ωB97M-V//ωB97X-D3(BJ) predicts that the gas-phase dissociation ZrCl3(Me-amd)⁺ → ZrCl2(Me-amd) + Cl⁺ (Me-amd: N,N'-dimethylacetamidinato) (remark: not checked against measurements) has a dissociation energy at 0 K of 9.49 eV.